Computed values

Crystal; Space group; Theory; Result
Na2S5; Pba2; r²SCAN; effective mass of electrons 0.81 m₀
tetragonal CaHfO3 (calcium hafnate); P4mm, No. 99; r²SCAN; "elastic shear modulus 36.9 GPa; Young's modulus 102 GPa; Poisson's ratio 0.38; mass per unit volume 6.40 g/cc; bulk modulus under hydrostatic loading 140 GPa; universal elastic anisotropy index 7.0"
triclinic C9H7Cl2NO; P-1, No. 2; r²SCAN+rVV10 shifted to the HSE06 gap; "n (λ = 589 nm, E at 32° to b) 1.62; refractive index at 589 nm for light polarized at 21° to a 2.16; 589 nm refractive index for polarization 48° off the c-axis 2.23"
rhombohedral BiAm3Ru4O14; R-3m, No. 166; r²SCAN; "mean Bader effective charge Q_B of Bi 1.95 e; mean Bader effective charge Q_B of Am 2.14 e; mean Bader effective charge Q_B of Ru 1.85 e; mean Bader effective charge Q_B of O -1.13 e"
orthorhombic NbZn4; Imma, No. 74; r²SCAN; "lightness (L*) 75; a* 0.00; CIELAB yellow-blue coordinate b* 5; metric chroma C*_ab 5"
orthorhombic Mn5PdPt4; Pmmm, No. 47; r²SCAN; net spin moment 0.00 μB per atom
Na3Ca2PaSe6; C2/m; HSE; calculated VBM–CBM gap 2.96 eV
Nb2Te4O13; P-1; r²SCAN; "elastic stiffness C24 -12.5 GPa; elastic stiffness C25 1.6 GPa; elastic stiffness C26 7.0 GPa; elastic stiffness C34 -3.1 GPa; elastic stiffness C35 7.1 GPa; elastic stiffness C36 -0.2 GPa"
tetragonal SrEu2Ti2O7; I4/mmm, No. 139; r²SCAN shifted to the HSE06 gap; "calculated absorption onset relative to the band gap 0.18 eV; E_onset (direct absorption, α = 10/μm) 0.88 eV; direct-transition absorption coefficient α(589 nm) 14 per μm; η_max of an ideal 0.5 μm thick solar cell (direct transitions only) 16.6 %"
Ba2MgSi2O7; C2/c; r²SCAN; "mean Ba Bader volume 24.8 Å^3; mean Mg Bader volume 5.1 Å^3; mean Si Bader volume 2.8 Å^3; mean O Bader volume 17.0 Å^3"
monoclinic Rb2K3TeO6; C2/m, No. 12; r²SCAN; "ω_p 0.58 eV; square root of the mean-square Fermi velocity 0.53 ×10⁵ m/s; bulk resistivity × electron mean free path 81.5 ×10⁻¹⁶ Ω m²; smallest intraband plasma frequency 0.40 eV; largest principal plasma frequency 0.71 eV; figure of merit ρλ along the optimal transport axis 57.5 ×10⁻¹⁶ Ω m²"
monoclinic CaP3 (calcium triphosphide); C2/m, No. 12; r²SCAN; "number of electrons in occupied 3p states per P atom 3.7; mean energy of the filled phosphorus 3p states measured from the Fermi level -4.24 eV"
MgIn; Pmma; r²SCAN; "In 5s contribution to N(E_F) in states per eV per In atom 0.11; In 5p contribution to N(E_F) in states per eV per In atom 0.37"
orthorhombic Sr2AuGa5; Cmcm, No. 63; r²SCAN; "lightness (L*) 81; a* 0.00; CIELAB yellow-blue coordinate b* 0.00; metric chroma C*_ab 1"
Cs2AuTaS4; Fddd; r²SCAN+rVV10; effective mass of electrons 1.40 m₀
hexagonal Hf7Co3; P63mc, No. 186; r²SCAN; density of states at the Fermi level 0.92 per eV per atom